Computed values

Calculations on GdAg2In [Fm-3m] (+6.75% shear strain between [110] and [001]) with HISS yield a net magnetic moment of 1.78 μB/atom.
Calculations on NiCoVSi3 [R3m] with MN15 yield a calculated band gap of 1.51 eV.
With RPA@r2SCAN, we obtain for ZrGe2 [P6/mmm] an energy relative to the P6222 structure of 451.5 meV/atom.
With HSE06, we obtain for Rh2USi2 [I4/mmm] a calculated band gap of 0.00 eV.
With PBEsol, we obtain for In3Ru [P4_2/mnm] (+3% biaxial strain parallel to (110), zero out-of-plane strain) (remark: doubtful: two programs disagree under PBEsol) an energy relative to the unstrained cell of 24.86 meV/atom.
Calculations on Mg4CdHgS6 [P2/m] with HSE06 yield a volume of 18.6 Å³/atom.
With PBEsol, we obtain for ZnCd5Se4Te2 [P3m1] (remark: without LO-TO splitting) a highest zone-center phonon frequency of 216 cm-1.
With r2SCAN+D3(BJ), we obtain for AuRbF4 [P4/mmm] (pressurized to 5 GPa) a density of states within about 0.2 eV of the Fermi level of 0.148 states/eV per atom.
Calculations on Ca3PClBr2 [P4/mmm] (constrained to the Ca3AsClBr2 lattice) with HLE16 yield a hole mass (harmonic mean over directions) of 0.643 m_e.
Calculations on Mo3HfSe2Te6 [P3m1] with revTPSS yield a density of states within about 0.4 eV of the Fermi level of 0.259 states/eV per atom.
Calculations on hexagonal Pt2Si (+4.5% shear deformation between [1-100] and [0001]) with BEEF-vdW yield a density of states within about 0.2 eV of the Fermi level of 0.221 states/eV per atom, an energy relative to the unstrained cell of 8.170 meV/atom and a shear stress of 3.831 GPa.
With HSE06+D3(BJ), we obtain for SeO3 [P-421c] (at 6 GPa) a calculated smallest direct gap of 4.282 eV.